According to B2GP-PLYP-D3(BJ)//ωB97X-D3(BJ), the gas-phase negative-ion formation process ZrH + e⁻ → H⁻ + Zr (remark: not checked against measurements; a ground state's spin is unsure; an atom's spin-orbit lowering may be too small) has a reaction threshold energy from thermochemistry at 0 K of 1.88 eV.
At the B2GP-PLYP-D3(BJ)//ωB97X-D3(BJ) level, the gas-phase dissociative ionization e⁻ + PbMe → Pb + CH3⁺ + 2 e⁻ (remark: not checked against measurements; an atom's spin-orbit lowering may be too small) shows a reaction threshold energy from thermochemistry at 0 K of 11.36 eV.
At the CCSD(T)//ωB97X-D3(BJ) level, electron ionization of gaseous SiCl$_{2}$(OH)$_{2}$ with neutral loss of SiCl$_{2}$(OH) to leave OH⁺ and 2 free electrons (remark: not checked against measurements) shows a reaction threshold energy from thermochemistry at 0 K of 18.64 eV.
According to B2GP-PLYP-D3(BJ)//ωB97X-D3(BJ), the gas-phase dissociative ionization e⁻ + HC3N → CHCC + N⁺ + 2 e⁻ (parent molecule: cyanoacetylene) (remark: this method's mean absolute error is over its lab check's limit) has a reaction threshold energy from thermochemistry at 0 K of 22.97 eV.
According to r2SCAN-D4//ωB97X-D3(BJ), the gas-phase dissociative electron attachment e⁻ + SiMe3(StBu) → SiMe2(StBu)⁻ + CH3 (remark: not checked against measurements) has a reaction threshold energy from thermochemistry at 0 K of 2.25 eV.
According to B2GP-PLYP-D3(BJ)//ωB97X-D3(BJ), the gas-phase dissociative ionization e⁻ + SbH2(SMe) → SbH(SMe)⁺ + H + 2 e⁻ (remark: not checked against measurements) has a reaction threshold energy from thermochemistry at 0 K of 9.92 eV.
According to r2SCAN-D4//ωB97X-D3(BJ), the gas-phase ion-pair formation e⁻ + AlH3(NEtMe2) → AlH2(NEtMe2)⁺ + H⁻ + e⁻ (remark: not checked against measurements) has a reaction threshold energy from thermochemistry at 0 K of 8.08 eV.
At the B2GP-PLYP-D3(BJ)//ωB97X-D3(BJ) level, the gas-phase dissociative electron attachment e⁻ + SiH3(SiMe3) → SiH3⁻ + SiMe3 (remark: not checked against measurements) shows a reaction threshold energy from thermochemistry at 0 K of 2.06 eV.
At the r2SCAN-D4//ωB97X-D3(BJ) level, the gas-phase dissociative ionization e⁻ + Ta(tBu)Cl4 → Ta(tBu)Cl3 + Cl⁺ + 2 e⁻ (remark: not checked against measurements) shows a reaction threshold energy from thermochemistry at 0 K of 16.88 eV.
According to ωB97M-V//ωB97X-D3(BJ), the dissociative attachment of a free electron to CdI$_{2}$ (gas phase, products CdI⁻ and I) (remark: not checked against measurements) has a reaction threshold energy from thermochemistry at 0 K of 0.47 eV.
At the CCSD(T)//ωB97X-D3(BJ) level, the gas-phase dissociative electron attachment e⁻ + MoBr(CO)3 → Mo(CO)3 + Br⁻ (remark: not checked against measurements) shows a reaction threshold energy from thermochemistry at 0 K of -0.24 eV.
At the PBE0-D3(BJ)//ωB97X-D3(BJ) level, the gas-phase electron-impact dissociative ionization CuFCl + e⁻ → F⁺ + CuCl + 2e⁻ (remark: not checked against measurements) shows a reaction threshold energy from thermochemistry at 0 K of 20.77 eV.
According to B2GP-PLYP-D3(BJ)//ωB97X-D3(BJ), e + PHBr$_{2}$ → H + PBr$_{2}$+ + 2e (dissociative ionization, gas phase) (remark: not checked against measurements) has a reaction threshold energy from thermochemistry at 0 K of 11.34 eV.
According to ωB97M-V//ωB97X-D3(BJ), the gas-phase dissociative electron attachment e⁻ + BCl(OtBu) → B(OtBu) + Cl⁻ (remark: not checked against measurements) has a reaction threshold energy from thermochemistry at 0 K of -0.58 eV.
According to PBE0-D3(BJ)//ωB97X-D3(BJ), the gas-phase ion-pair formation e⁻ + V(OMe)2 → V(OMe)⁺ + OCH3⁻ + e⁻ (remark: not checked against measurements) has a reaction threshold energy from thermochemistry at 0 K of 9.73 eV.
According to PBE0-D3(BJ)//ωB97X-D3(BJ), the gas-phase dissociative electron attachment e⁻ + SiMe2I → SiMe2⁻ + I (remark: not checked against measurements) has a reaction threshold energy from thermochemistry at 0 K of 2.05 eV.
According to CCSD(T)//ωB97X-D3(BJ), the gas-phase electron-impact dissociative ionization SiCl(OH) + e⁻ → Cl⁺ + Si(OH) + 2e⁻ (remark: not checked against measurements) has a reaction threshold energy from thermochemistry at 0 K of 17.51 eV.
According to B2GP-PLYP-D3(BJ)//ωB97X-D3(BJ), the gas-phase dissociative ionization e⁻ + GaCl(NEt2) → GaCl + NEt2⁺ (rearranged) + 2 e⁻ (remark: not checked against measurements) has a reaction threshold energy from thermochemistry at 0 K of 5.99 eV.
At the CCSD(T)//ωB97X-D3(BJ) level, the NH$_{2}$ + Br⁻ channel of DEA to gaseous NH$_{2}$Br (remark: not checked against measurements) shows a reaction threshold energy from thermochemistry at 0 K of -1.15 eV.
According to B2GP-PLYP-D3(BJ)//ωB97X-D3(BJ), the gas-phase ion-pair formation e⁻ + Ga(CH2SiMe3)Cl2 → Ga(CH2SiMe3)Cl⁺ + Cl⁻ + e⁻ (remark: not checked against measurements) has a reaction threshold energy from thermochemistry at 0 K of 7.39 eV.
At the ωB97M-V//ωB97X-D3(BJ) level, the gas-phase dissociative ionization e⁻ + InMeBr2 → InBr2⁺ + CH3 + 2 e⁻ (remark: not checked against measurements) shows a reaction threshold energy from thermochemistry at 0 K of 10.43 eV.
According to ωB97M-V//ωB97X-D3(BJ), the gas-phase dissociative ionization e⁻ + SnH3(NHtBu) → SnH3 + NHtBu⁺ (rearranged) + 2 e⁻ (remark: not checked against measurements) has a reaction threshold energy from thermochemistry at 0 K of 7.79 eV.
According to ωB97M-V//ωB97X-D3(BJ), the gas-phase electron-impact dissociative ionization S(O)H$_{2}$ + e⁻ → H⁺ + S(O)H + 2e⁻ (remark: not checked against measurements) has a reaction threshold energy from thermochemistry at 0 K of 15.82 eV.
At the CCSD(T)//ωB97X-D3(BJ) level, the ScH + H⁻ channel of DEA to gaseous ScH$_{2}$ (remark: not checked against measurements; a ground state's spin is unsure) shows a reaction threshold energy from thermochemistry at 0 K of 1.96 eV.
According to r2SCAN-D4//ωB97X-D3(BJ), the dissociative attachment of a free electron to HfOI$_{2}$ (gas phase, products HfOI⁻ and I) (remark: not checked against measurements) has a reaction threshold energy from thermochemistry at 0 K of 1.89 eV.
At the r2SCAN-D4//ωB97X-D3(BJ) level, the gas-phase dissociative ionization e⁻ + Ir(hfac)(C2H4)2 → Ir(hfac)(C2H4) + C2H4⁺ + 2 e⁻ (hfac: hexafluoroacetylacetonato) (remark: not checked against measurements) shows a reaction threshold energy from thermochemistry at 0 K of 12.64 eV.
At the B2GP-PLYP-D3(BJ)//ωB97X-D3(BJ) level, the gas-phase dissociative electron attachment e⁻ + SnMe2(NMe2) → SnMe(NMe2)⁻ + CH3 (remark: not checked against measurements) shows a reaction threshold energy from thermochemistry at 0 K of 0.73 eV.
According to r2SCAN-D4//ωB97X-D3(BJ), the polar dissociation of an isolated CH$_{3}$F molecule to CH$_{3}$⁺ and F⁻ by electron impact (remark: not checked against measurements) has a reaction threshold energy from thermochemistry at 0 K of 11.39 eV.
At the CCSD(T)//ωB97X-D3(BJ) level, the gas-phase dissociative ionization e⁻ + SnH3(SMe) → SnH3 + SMe⁺ + 2 e⁻ (remark: not checked against measurements) shows a reaction threshold energy from thermochemistry at 0 K of 12.13 eV.
According to PBE0-D3(BJ)//ωB97X-D3(BJ), the gas-phase dissociative electron attachment e⁻ + TaMe → Ta⁻ + CH3 (remark: not checked against measurements; an atom's spin-orbit lowering may be too small) has a reaction threshold energy from thermochemistry at 0 K of 2.40 eV.
According to r2SCAN-D4//ωB97X-D3(BJ), the gas-phase dissociative ionization e⁻ + BCl3(AsH3) → BCl2(AsH3) + Cl⁺ + 2 e⁻ (remark: not checked against measurements) has a reaction threshold energy from thermochemistry at 0 K of 17.45 eV.
At the ωB97M-V//ωB97X-D3(BJ) level, electron ionization of gaseous As(SiH$_{3}$)$_{2}$ with neutral loss of As(SiH$_{3}$) to leave SiH$_{3}$⁺ and 2 free electrons (remark: not checked against measurements) shows a reaction threshold energy from thermochemistry at 0 K of 10.66 eV.